DFT results

Q: What does DFT-r2SCAN give for tetragonal Ni4 Pt3 [I4/mmm]?
A: The electrons per atom (filled shells, Ni 3d) is 8.7, the band centre from the Fermi level (filled shells, Ni 3d) is -2.08 eV, the electrons per atom (filled shells, Pt 5d) is 9.0 and the band centre from the Fermi level (filled shells, Pt 5d) is -3.54 eV.